Ir (I4/mmm, tetragonal), As at a substitutional site, 1 out of 36 / r²SCAN / cell length a: 2.721 Å / c: 3.848 Å / mean distance between the dopant and its 12 nearest neighbours: 2.737 Å / change in cell volume per atom: 0.266 %
A15 Ti3Au, substitutional Ta on the Au site, 1 out of 8 / r²SCAN / cell length a: 5.097 Å / mean distance between the dopant and its 12 nearest neighbours: 2.844 Å / change in cell volume per atom: 0.773 %
Ge2 Sb4 Se1 Te7 (Cm, monoclinic), substitutional Bi on the Sb site (site 1 of 4), 1 out of 12 / r²SCAN+rVV10 / cell length a: 7.312 Å / lattice constant b: 4.221 Å / c: 27.87 Å / mean distance between the dopant and its 6 nearest neighbours: 3.136 Å / change in cell volume per atom: 0.438 %
intermetallic MgPt2Ga (I4/mmm, tetragonal), substitutional Zn on the Mg site, 1 out of 8 / r²SCAN / cell length a: 4.055 Å / c: 7.230 Å / mean distance between the dopant and its 12 nearest neighbours: 2.749 Å / change in cell volume per atom: -0.461 %
intermetallic Ti3Cu4Al (Pmm2, orthorhombic), substitutional Fe on the Cu site (site 3 of 3), 1 out of 16 / r²SCAN / cell length a: 3.035 Å / lattice constant b: 6.170 Å / c: 5.912 Å / mean distance between the dopant and its 14 nearest neighbours: 2.767 Å / change in cell volume per atom: 0.135 %
AlSb (aluminum antimonide), substitutional B on the Al site, 1 out of 27 / HSE / cell length a: 6.136 Å / mean distance between the dopant and its 4 nearest neighbours: 2.376 Å / change in cell volume per atom: -1.629 %
Cd1 O6 Sr2 Te1 (C2/m, monoclinic) / HSE / cell length a: 9.956 Å / lattice constant b: 5.756 Å / c: 5.840 Å / theoretical density: 6.174 g/cm^3 / average nearest-neighbor distance: 2.068 Å / lattice angle β of the conventional cell: 124.7 deg
NbW2S5Te (Cm), As substituting for S (site 2 of 5), 20% As / r²SCAN+D3(BJ) / cell length a: 12.97 Å / lattice constant b: 3.225 Å / c: 10.08 Å / mean distance between the dopant and its 3 nearest neighbours: 2.666 Å / change in cell volume per atom: 0.744 %